Simulation summary

[r2SCAN] La8PdIn2 (Immm): states at the Fermi level = 1.09 per eV per atom
[r2SCAN] tetragonal YCo4Si6 (I-42m): electrons per atom (filled shells, Y 4d) = 2.3, band centre from the Fermi level (filled shells, Y 4d) = -3.94 eV, electrons per atom (filled shells, Co 3d) = 8.1, band centre from the Fermi level (filled shells, Co 3d) = -2.63 eV, electrons per atom (filled shells, Si 3p) = 2.8, band centre from the Fermi level (filled shells, Si 3p) = -4.42 eV
[r2SCAN] Li2CeHgSe4 (P2/m): electron density of states mass = 40 m_e, effective density of conduction states at 300 K = 6.3e+21 per cm³, distance to the next conduction band = 0.00 eV, hole mass = 0.73 m_e, hole density of states mass = 1.5 m_e, effective density of valence states at 300 K = 4.7e+19 per cm³
[r2SCAN+rVV10] C12H10N2PtS2 (C2/c): electrons per atom (filled shells, C 2p) = 2.5, band centre from the valence band top (filled shells, C 2p) = -6.02 eV, electrons per atom (filled shells, S 3p) = 4.3, band centre from the valence band top (filled shells, S 3p) = -3.34 eV
[r2SCAN] TiMoGaC (P-6m2): states at the Fermi level per eV per atom of its element (Ti 3d) = 0.75, states at the Fermi level per eV per atom of its element (Mo 4d) = 0.77, states at the Fermi level per eV per atom of its element (Ga 4s) = 0.017, states at the Fermi level per eV per atom of its element (Ga 4p) = 0.23, states at the Fermi level per eV per atom of its element (C 2p) = 0.077
[r2SCAN] tetragonal LaSc2Al (P4/mmm): net moment = 0.00 μB/atom
[r2SCAN] cubic LaAg3Ti4O12 (Im-3): interband ε2 (0.5 eV) = 0.01, interband ε2 (0.75 eV) = 0.00, interband ε2 (1 eV) = 0.13, interband ε2 (1.25 eV) = 1.2, interband ε2 (1.5 eV) = 1.9, interband ε2 (2 eV) = 5.3
[r2SCAN] monoclinic RhPd3Si4 (Pm): interband ε2 (3 eV) = 16, interband ε2 (5 eV) = 11
[r2SCAN] Ac2UPuN4 (P2/m): energy of formation = -1.45 eV/atom
[r2SCAN] Sr3LaMg4 (P4/mmm): log moment slope with log volume = 1.38, hydrostatic bulk modulus = 22.8 GPa
[r2SCAN] tetragonal MgRhPtSn (I-4m2), recoil-free γ-ray resonance absorption by tin-119: isomer shift against CaSnO3 or SnO2 (Sn) = 1.29 mm/s, quadrupole splitting (Sn) = 0.22 mm/s, field gradient Vzz (Sn) = -2.64 ×10²¹ V/m², field gradient's asymmetry (Sn) = 0.00
[r2SCAN] CoRuIr (Imm2): electrons per atom (filled shells, Co 3d) = 7.7, band centre from the Fermi level (filled shells, Co 3d) = -2.43 eV, electrons per atom (filled shells, Ru 4d) = 7.2, band centre from the Fermi level (filled shells, Ru 4d) = -3.35 eV, electrons per atom (filled shells, Ir 5d) = 7.8, band centre from the Fermi level (filled shells, Ir 5d) = -3.97 eV